Formula, Symmetry, System, Functional, Result
Ti₂CN, #74, "wavelength: 633, thickness: 10", PBEsol, spectrally averaged (400–700 nm) volume-normalised absorption of a small nanosphere in water 12.7 μm² per μm³; spectrally averaged (700–1350 nm) volume-normalised absorption of a small nanosphere in water 12.6 μm² per μm³; ⟨ε2^inter⟩ (λ = 800–2500 nm) 10.4
VTiC₂, #166, "wavelength: 633, thickness: 10", PBEsol, spectrally averaged (400–700 nm) volume-normalised absorption of a small nanosphere in water 9.1 μm² per μm³; spectrally averaged (700–1350 nm) volume-normalised absorption of a small nanosphere in water 6.9 μm² per μm³; ⟨ε2^inter⟩ (λ = 800–2500 nm) 19.6
HfTeS, #156, -, r²SCAN+rVV10, spectrally averaged (400–700 nm) volume-normalised absorption of a small nanosphere in water 19.0 μm² per μm³